{"compound": "Ti5Si2C3", "space_group": "R-3m", "method": "r²SCAN", "bulk modulus [GPa]": 185}
{"compound": "YSb3Te6", "space_group": "R3m", "method": "r²SCAN", "bulk modulus [GPa]": 23}